Simulation summary

Q: What does DFT-HSE06 give for a (110) surface slab of BaPdS₂ (about 11 Å thick)?
A: The computed band-gap energy is 1.54 eV.

Task: estimate the DFT-r2SCAN result for Pt₇Ag₂(0001) surface in P-31m, No. 162 (20.7 Å film).
Answer: vacuum work function 5.70 eV

Q: What does DFT-PBEsol give for a neutral Al monovacancy (5-fold site) in SrAgAl₆ in P4/mmm, No. 123 (32-atom cell, from the pure elements)?
A: The defect formation enthalpy ΔHf is 1.09 eV.

Q: What does BEEF-vdW give for the (010) surface of Ta3Nb2VC6 in C2/m (4.7 Å film)?
A: The vacuum work function is 4.35 eV.

Task: estimate the DFT-HSE06 result for BaRu₂O₆(100) surface in Pbam, No. 55 (9.0 Å film).
Answer: density of states within about 0.2 eV of the Fermi energy 0.220 states/eV per atom

Task: estimate the DFT-r2SCAN result for Pb₇S₂Se₃Te₂ in P-1, No. 2.
Answer: lattice parameter a 4.396 Å, lattice parameter b 7.633 Å and lattice parameter c 13.19 Å

Task: estimate the r2SCAN+D3(BJ) result for a sheet of MgGa2Te4 in R-3m (2 layers).
Answer: computed band-gap energy 0.41 eV

Task: estimate the r2SCAN+D4 result for Li incorporated on the Na sublattice in Fr₂NaTlCl₆ in Fm-3m, No. 225 (1 in 4).
Answer: substitutional energy 0.22 eV

Q: What does DFT (LDA) give for ordered Cd₀.₈Hg₀.₂Se(11-20) surface in R3m, No. 160 (8.6 Å film) (remark: doubtful: it includes the strain energy of another functional's geometry)?
A: The specific surface energy is 0.43 J/m2.

Task: estimate the DFT-PBEsol result for the (110) surface of Mn4Fe2PtNi3 in P4mm (6.0 Å film) (remark: doubtful: the cells may be in different spin or electronic states, so their differences needn't come from the stated change).
Answer: net magnetic moment μ 1.18 μB/atom

Task: estimate the DFT-HSE06 result for Cs incorporated on the Rb sublattice in RbBaBr₃ in Pmmn, No. 59 (1 in 6).
Answer: lattice parameter a 5.000 Å, lattice parameter b 7.956 Å, lattice parameter c 10.48 Å, average distance from the dopant site to its 2 nearest neighbors 3.480 Å and volumetric strain based on volume per atom 0.930 %

Task: estimate the DFT-r2SCAN result for Ta₅V₃Mo₄Os₄ in P-43m, No. 215.
Answer: density of states within about 0.4 eV of the Fermi energy 0.383 states/eV per atom and mixing enthalpy with respect to Fm-3m Ta₂MoOs and Fm-3m V₂MoOs 43.41 meV/atom

Task: estimate the DFT-PBEsol result for Sn incorporated on the Sb sublattice in A15 Ti₃Sb (1 in 8).
Answer: density of states within about 0.4 eV of the Fermi energy 1.476 states/eV per atom

Task: estimate the DFT-HSE06 result for PbHfO₃(110) surface in C2/m, No. 12 (11.2 Å film).
Answer: specific surface energy 0.49 J/m2

Q: What does r2SCAN+rVV10 give for a 2D sheet of Sn₂PtSe₆ in P-31m, No. 162 (4 layers)?
A: The CBM depth below vacuum is 4.79 eV.

Q: What does HISS give for FeCo₃Ni₂(11-20) surface in P3m1, No. 156 (7.4 Å film) (remark: doubtful)?
A: The vacuum work function is 4.16 eV.

Task: estimate the DFT (LDA) result for TiTaMn in I4mm, No. 107.
Answer: density of states within about 0.2 eV of the Fermi energy 0.978 states/eV per atom and average vF 3.163 10⁵ m/s

Q: What does SevenNet-0 (machine-learned potential) give for N substituting for O (site 1 of 5) in NaBaScSi2O7 in P21/m (1 in 14)?
A: The substitutional energy is 5.09 eV.

Task: estimate the MACE-MPA-0 (machine-learned potential) result for Cr₂Mn₃Al in P4/mmm, No. 123.
Answer: cell volume per atom 11.8 A^3/atom

Task: estimate the M08-SO result for Ru incorporated on the Fe sublattice (site 3 of 3) in W₂Fe₃Al₂ in R3m, No. 160 (1 in 12).
Answer: computed max. energy gap near EF 2.530 eV and computed E_LUMO − E_HOMO 2.530 eV

Task: estimate the DFT-r2SCAN result for Ga incorporated on the Zn sublattice (3-fold site) in Ca₃RhZn₃ in P-1, No. 2 (1 in 12).
Answer: density of states within about 0.4 eV of the Fermi energy 0.570 states/eV per atom

Q: What does r2SCAN+D3(BJ) give for VSe₅ in Cmcm, No. 63?
A: The net magnetic moment μ is 0.17 μB/atom.

Task: estimate the BEEF-vdW result for a (11-20) surface slab of Sc₂Ag₂C (about 10 Å thick (on the ordered crystal's own axes), with Hf for the outermost Sc).
Answer: vacuum work function 3.78 eV

Q: What does optB88-vdW give for Ga incorporated on the Cu sublattice in La₂CuO₄ in Cmce, No. 64 (1 in 4)?
A: The density of states within about 0.4 eV of the Fermi energy is 0.078 states/eV per atom.